DFT results

| compound | space group | case | method | remark | result |
|---|---|---|---|---|---|
| HfCl4 adsorbed on AlN(0001), with OH on three in four of the top Al atoms and H2O on the rest | - | coverage 1.00 per nm², intact | RPBE-D3//r2SCAN+rVV10 | not checked against measurements; the slab has an unscreened polarization field; the surface is metastable, as it has a lower form; at best metastable, as a reacted form is lower in r2SCAN+rVV10; a bond of the surface opens | adsorption energy, defined as E(adsorbate/surface) − E(surface) − E(free adsorbate) -1.49 eV |
| [WF<sub>5</sub>(OH)](aq) | - | octahedral, S = 0 | ωB97M-V/SMD//B3LYP-D4 with no outer waters | - | min. W-F Wiberg bond order (WBO) 0.68; max. WBI(W–F) 0.75; bond order between tungsten and coordinated OH⁻ from Wiberg analysis 1.24 |
| wet-etch step in which aqueous F⁻ breaks the Ge-Si bond of the SiGe cluster model Ge(SiH<sub>3</sub>)(OH)<sub>2</sub>-SiH<sub>3</sub> | - | 4 added explicit waters, c(etchant) = 1 mol/L, along the associative path | ωB97M-V/SMD//B3LYP-D4 | this method missed its lab check; the change with temperature is unreliable; ωB97M-V's barriers for Ge and SiGe are far above those from measured etch rates | overall free-energy barrier ΔG‡ (80 °C, largest climb from the reactants or any earlier minimum) 144.0 kJ mol⁻¹; log10 k (Eyring, per bond, k in s⁻¹, 80 °C, 1 M etchant) -8.4 |
| H loss from cyclo[C(CH<sub>2</sub>CH<sub>3</sub>)(O)CHCHCHCH]* to the surface, giving cyclo[C(CH<sub>2</sub>CH<sub>3</sub>)(O)CHCCHCH]* + H*, on Ir(211) | - | - | r2SCAN+rVV10//rev-vdW-DF2 | the same calculation in rev-vdW-DF2 missed its lab check | intrinsic activation energy of the surface step, from the adsorbed reactant 1.03 eV |
| β-Si3N4(0001) with 6.0 NH2 and 6.0 NH per nm² | - | band of the antisymmetric C-H stretch of CH3 bonded to N (the higher in wavenumber of 2 such; 3 modes per cell) at the reacting site after the step N-H* + Hf(NMe2)4 → N-Hf(NMe2)3* + HNMe2, 1.5 nm² cell | r2SCAN+rVV10 | not checked against measurements; the product may have lower forms | infrared intensity I<sub>⊥</sub> (per cell, field perpendicular to the surface plane) 4.0 km/mol |
| H-covered InN(0001)-(2×2) surface with N adatoms | - | reaction Mg(C5H5)2(g) + H* → MgC5H5* + C5H6(g) (exchange with a surface group; the molecule's C atom bonds to the surface group's H atom, and the rest of the molecule stays on the surface) at a surface N adatom, slab model with a 1.30 nm² lateral cell | HSE06-D3(BJ)//r2SCAN+rVV10 | not checked against measurements | adsorption energy before reaction (negative if bound) -1.44 eV; energy of the separated products relative to the separated reactants 0.61 eV; ΔE<sub>rxn</sub> from the separated reactants to the adsorbed products, prior to desorption -0.18 eV; energy needed to release the adsorbed product into the gas phase 0.79 eV |
| low-density a-InGaZnO<sub>4</sub> (ρ = 4.75 g/cm³) | - | O atom (bonded to 1 In, 1 Ga and 2 Zn; 2.93 Å from the defect) at an O vacancy holding one H (charge +1; as H on metal; the missing O was bonded to 2 In and 1 Zn; nearest metals In at 1.7 Å, In at 2.4 Å, Ga at 3.1 Å, Zn at 3.3 Å and In at 3.6 Å) | HSE06 on r2SCAN geometries | such values missed their lab check; a learned potential made the glass | nuclear quadrupole coupling constant C_Q of ¹⁷O 3.16 MHz |
| gaseous MoOCl(OtBu) | - | name: (tert-butoxo)chlorooxomolybdenum | binary-encounter-Bethe (BEB) theory on Hartree-Fock orbitals with an ωB97M-V threshold | not checked against measurements; Hartree-Fock's electronic state may differ from DFT's | total EI cross section (10 eV) 0.107 Å²; total EI cross section (12 eV) 0.284 Å²; total EI cross section (15 eV) 1.55 Å²; total EI cross section (20 eV) 5.61 Å²; total EI cross section (30 eV) 12.0 Å²; total EI cross section (50 eV) 17.7 Å² |
| amorphous multicomponent oxide with In, Ga and Zn cations in a mole ratio of 1:3:2 | - | Ga atom (bonded to 4 O; 3.04 Å from the defect) at an O vacancy (charge +2; the missing O was bonded to 1 In and 3 Ga; nearest metals Ga at 2.2 Å, In at 2.3 Å, Ga at 2.5 Å, Ga at 2.6 Å and Ga at 3.0 Å) | DFT-r2SCAN | such values missed their lab check; a learned potential made the glass | C_Q(⁷¹Ga) 12.5 MHz; electric field gradient asymmetry parameter 0.66 |
| MoS<sub>2</sub> monolayer supported on a polar α-In<sub>2</sub>Se<sub>3</sub>-like Ga<sub>2</sub>S<sub>3</sub> monolayer | - | 2×2 on √3×√3 cells, rotated by 30°, the polar layer strained to fit | r2SCAN+rVV10 | not checked against measurements | biaxial strain of the α-In2Se3-type Ga2S3 layer 1.92 %; magnitude of the electrostatic potential step across a lone α-In2Se3-type Ga2S3 layer on this lattice 1.538 V; MoS<sub>2</sub> layer biaxial strain 0.00 % |
| hydroxylated monoclinic ZrO2(-111), with 4.5 bridging OH per nm² | - | HfCl4 adsorbed, 1.33 nm² cell | HSE06-D3(BJ)//r2SCAN+rVV10 | not checked against measurements; includes a rearrangement of the surface | molecular adsorption energy, E(surface + molecule) − E(surface) − E(molecule) -3.88 eV |
| gas-phase dissociative ionization e⁻ + Fe(C4H6) → Fe⁺ + 1,3-C4H6 + 2 e⁻ | - | ligand: butadiene | PBE0-D3(BJ)//ωB97X-D3(BJ) | not checked against measurements; a ground state's spin is unsure | E<sub>th</sub> (thermochemical, 0 K) 8.84 eV |
| α-Al2O3 | R-3c | Co on Al's site, neutral, 1e20 defects/cm³, averaged over directions | HSE06 (partly with r2SCAN force constants) + T-matrix and Boltzmann transport | the same calculation in r2SCAN missed its lab check | LTC at 300 K with the defect modelled solely by its mass difference ΔM 34.1 W/(m K); lattice thermal conductivity κ<sub>L</sub> at 300 K including only the force-constant perturbation of the defect 36.3 W/(m K) |
| adsorbate-free Co(0001) | - | surface Co atom (bonded to H and 9 Co, and to S of the adsorbate; 0.2 Å above the adsorbate-free surface's top heavy atom) beside reacted MeSH (split into CH3S (on Co) and H (on Co)), areal coverage of 1.19 per square nanometer | r2SCAN ΔSCF on r2SCAN+rVV10 geometries | its lab check passed, but had no case like this; other products may be lower; about the mean of a spin-split line | cobalt 2p3/2 core-electron binding energy shift (ΔCEBE) from the same level in the substrate -0.10 eV; ΔBE_initial(Co 2p3/2) vs. substrate peak -0.13 eV; relaxation contribution to the Co 2p3/2 chemical shift with respect to the substrate peak 0.03 eV |
| low quartz (silica) | - | interstitial fluorine atom complexed with an interstitial hydrogen atom (F<sub>i</sub>–H<sub>i</sub>), net spin moment: 1 μB for charge -1, 0 μB for charge -2 | HISS | one charge is never the lowest (negative U); the pair isn't bound at some charges; such barriers missed their lab check, and real ones can be far lower | E<sub>b</sub>,n (classical, CC diagram, q = -1 before capture) 0.01 eV; Marcus barrier height for electron trapping at the defect with charge -1 0.02 eV; Marcus barrier for valence-band hole capture by the -2 charge state 1.31 eV |
| polar orthorhombic hafnium oxide | Pca2<sub>1</sub> | interstitial silver atom (Ag<sub>i</sub>), at the energy minimum of the migration path | DFT-r2SCAN | a rival form or path lies close; not checked against measurements | lowest eigenvalue of the elastic dipole tensor in charge state +1, with the Fermi level at the VBM (positive for lattice expansion) 20.0 eV; intermediate principal component of the defect elastic dipole in charge state +1, Fermi energy at the valence-band maximum, positive for a defect that expands the host 22.9 eV; largest eigenvalue of the defect force-dipole tensor at charge +1, with the Fermi level at the valence band edge (positive when the defect expands the lattice) 30.1 eV |